First-principles data

NaBi3 (P6_3/mmc, no. 194), neutral Bi on the Na site, 24-atom host supercell / PBEsol / average outward movement of the atoms coordinating the defect site: 0.022 Å / displacement d_max of the most displaced host atom: 0.103 Å
GaBAs2 (R3m), neutral As-on-Ga antisite, 28-atom cell / r2SCAN / average outward movement of the atoms coordinating the defect site: 0.123 Å / displacement d_max of the most displaced host atom: 0.306 Å